Nb3Be2 in P4/mbm by RPBE (remark: not checked against measurements) → electron-phonon coupling constant λ 0.683, transport electron-phonon coupling constant λ_tr along a 0.681, transport EPC constant λ_tr (c axis) 0.704, ω_log 18.8 meV
HfRh3 in Pm-3m by DFT-r2SCAN (remark: not checked against measurements) → electron-phonon coupling constant λ 0.375, λ_tr 0.372, ω_log 17.7 meV